Calculations on an interstitial O2 molecule in 2:3:1 amorphous In-Ga-Zn oxide (ratio In:Ga:Zn) (at a site beside a void where it rests at charge 0 as a triplet O2 molecule, with O bonded to no metal, and O bonded to no metal) with r²SCAN (remark: a learned potential made the glass; not checked against measurements, and a related check on crystals missed; one site in one model; includes a lasting rearrangement of the glass) yield an effective correlation energy U of -0.05 eV.
With harmonic transition-state theory on RPBE//rev-vdW-DF2, we obtain for surface decomposition of TiHCl3* to TiCl3* + H* on the Al termination of Al3Ti(110) a log10 of the forward rate constant in s⁻¹ (200 °C) of 6.8, a log10 of the forward rate constant in s⁻¹ (300 °C) of 8.0, a log10 of the forward rate constant in s⁻¹ (400 °C) of 8.9 and a log10 of the backward rate constant in s⁻¹ (300 °C, per site at unit coverages) of 10.7.
With GGA-PBEsol, we obtain for NaCl-type AlN with hafnium substituting for 4.17% of the cations and carbon for 4.17% of the anions (stress-free, one quasi-random Al46Hf2C2N46 cell) (remark: the same calculation in HSE06 missed its lab check) a theoretical band gap (counting any defect levels) of 3.0 eV.
Calculations on gaseous GaCl(NEt2)⁺ (singlet, cation of: chloro(diethylamido)gallium) with ωB97X-D3(BJ) (remark: the ion is at best metastable) yield a Ga-Cl distance of 2.038 Å, a Ga-N distance of 1.753 Å and a Cl-Ga-N angle of 180 degrees.